## HfZrGeSi3N8 [Pm]
GGA-PBEsol results
remark: doubtful: the cell and its end members may not have kept one structure
HfGe2Si3N8–HfZr2Si3N8 mixing energy (Pm endmembers as reference): 12.62 meV/atom